Task: estimate the HSE06 hybrid DFT result for In3AlSb4 in I-42m.
Answer: theoretical direct band gap 0.83 eV, theoretical band gap including spin-orbit coupling 0.59 eV and theoretical lowest direct bandgap including spin-orbit interaction 0.59 eV

Task: estimate the r2SCAN+U+rVV10 result for Na₂AgNiBr₆ in #1.
Answer: volume per atom 26.0 Å³/atom

Q: What does r2SCAN meta-GGA give for HfCu6Al in Pmm2?
A: The second-order elastic constant C11 is 250 GPa, the second-order elastic constant C12 is 109 GPa, the second-order elastic constant C13 is 102 GPa, the second-order elastic constant C22 is 219 GPa, the second-order elastic constant C23 is 118 GPa and the second-order elastic constant C33 is 232 GPa.

Task: estimate the r2SCAN meta-GGA result for Yb(NH2)2 in I41/amd.
Answer: N(EF) 0.40 per eV per atom